[transition-state theory on HSE06-D3(BJ)//r2SCAN+rVV10] OH-terminated amorphous HfO2 (6.7 OH nm⁻²), reaction O-H* + Ru(acac)3 → O-Ru(acac)2* + Hacac (Ru(acac)3 = tris(acetylacetonato)ruthenium), 2.39 nm² periodic slab, gas held at 10 Pa (remark: r2SCAN+rVV10 missed its lab check on sticking probabilities; one patch of a glass that a learned potential made): log₁₀ of the net reaction rate per surface site (s⁻¹) at 150 °C, side reactions ignored = -5.2, log₁₀ of the net reaction rate per surface site (s⁻¹) at 250 °C, side reactions ignored = -2.0, log₁₀ of the net reaction rate per surface site (s⁻¹) at 350 °C, side reactions ignored = -2.1, log₁₀ of the net reaction rate per surface site (s⁻¹) at 450 °C, side reactions ignored = -2.4
[transition-state theory on r2SCAN+rVV10] bare TiN(100), bis(cyclopentadienyl)cobalt adsorbed, 1.16 nm² cell (remark: not checked against measurements): Arrhenius activation energy of molecular desorption at 250 °C = 0.90 eV, log10 of the prefactor of molecular desorption in s⁻¹ at 250 °C = 16.9, lg(k_des/s⁻¹), molecular desorption, T = 150 °C = 6.2, lg(k_des/s⁻¹), molecular desorption, T = 250 °C = 8.3, lg(k_des/s⁻¹), molecular desorption, T = 350 °C = 9.7, lg(k_des/s⁻¹), molecular desorption, T = 450 °C = 10.6
[ωB97M-V//r2SCAN+rVV10] low-cristobalite SiO2(101) carrying 4.9 surface-bound NH2 species per nm², tetrakis(ethylmethylamido)hafnium adsorbed, in-plane cell area 1.63 nm² (remark: not checked against measurements; the slab has a lower form; the surface is metastable, as it has a lower form): adsorption energy of the intact molecule, negative when bound = -1.03 eV
[r2SCAN+rVV10] clean Ru(0001), dimethylbis(methylcyclopentadienyl)hafnium adsorbed on a full inhibitor layer of butanethiol (bound by BuSH → C4H9S* + ½ H2; 5.7 per nm²), less one molecule per cell,, in-plane cell area 1.57 nm² (remark: not checked against measurements): adsorption energy of the intact molecule, negative when bound = -0.70 eV
[r2SCAN+rVV10] clean W(110), tricarbonyl(cycloheptatriene)molybdenum adsorbed on a full inhibitor layer of butanethiol (bound by BuSH → C4H9S* + ½ H2; 6.1 per nm²), in-plane cell area 1.48 nm² (remark: its electronic state is in doubt): minimum interatomic distance between H of the adsorbed molecule and C of the inhibitor layer = 2.73 Å, precursor Mo height relative to the top of the undisturbed layer (highest heavy atom) = 3.9 Å, net Bader charge of the adsorbed molecule = -0.13 e